[TASK] C_O with an additional H near the a-SiO2/a-InGaZnO4 interface, model 2, d_int = 1.7 Å (in a-SiO2, from interface #1) (remark: one site in one model; a metastable level in HSE06; the passivant doesn't stay bonded at the defect; includes a wider rearrangement of the stack; its depth differs with its charge; the same calculation in HSE06 missed its lab check): Et − Ev (+3/+2), a-InGaZnO4 = 0.40 eV
[HSE06] N-decorated O vacancy near the interface of amorphous Al2O3 on amorphous InGaZnO4, d_int = 1.2 Å (in a-Al2O3, from interface #1) (remark: one site in one model; the glass itself may hold the carrier; this method missed its lab check): Et − Ev (0/-1), a-InGaZnO4 = 2.25 eV
[TASK] interstitial H near the a-HfO2/a-InGaZnO4 interface, amorphous InGaZnO4 layer, 5.4 Å away from interface 2, bonded to 1 oxygen atom(s) when the charge is +1 and 1 when it is -1 (remark: one site in one model; one charge is only metastable; the glass itself may hold the carrier; the H stays a proton, with its electrons on the stack's own atoms; its depth differs with its charge; the same calculation in HSE06 missed its lab check): Et − Ev (+1/-1), a-InGaZnO4 = 2.71 eV